{"formula": "intermetallic La6GaSn2", "sg": "P-62m", "case": "(10-10) face, 14.1 Å slab", "xc": "PBEsol", "density of states within about 0.2 eV of the Fermi level [states/eV per atom]": 1.299}
{"formula": "Ta4NbV3W4Mo4", "sg": "Amm2", "xc": "TM", "density of states within about 0.4 eV of the Fermi level [states/eV per atom]": 0.803}
{"formula": "intermetallic YIr4Ga6", "sg": "I-42m", "case": "(001) face, 13.8 Å slab", "xc": "rev-vdW-DF2", "density of states within about 0.2 eV of the Fermi level [states/eV per atom]": 0.554}
{"formula": "niobium chromium nitride Nb4CrN5", "sg": "I4/m", "case": "(001) face, 8.6 Å slab", "xc": "MACE-MPA-0 (machine-learned potential)", "surface energy [J/m2]": 0.93}
{"formula": "intermetallic ScHf3Pt2", "sg": "Pmc21", "case": "(010) face, 8.1 Å slab", "xc": "r2SCAN+SOC", "density of states within about 0.2 eV of the Fermi level [states/eV per atom]": 0.975}
{"formula": "CrSiTe3", "sg": "R-3", "case": "2D form, 1 monolayer", "xc": "r2SCAN+D3(BJ)", "largest spin moment on one atom [μB]": 3.321}
{"formula": "intermetallic LuAuAl", "sg": "P31m", "xc": "HSEsol", "density of states within about 0.4 eV of the Fermi level [states/eV per atom]": 0.397}
{"formula": "HfNiCuIn", "sg": "F-43m", "case": "Sc substituting for Hf, 1 in 8", "xc": "OFR2", "remark": "doubtful: it includes the strain energy of another functional's geometry", "substitution energy [eV]": -0.26}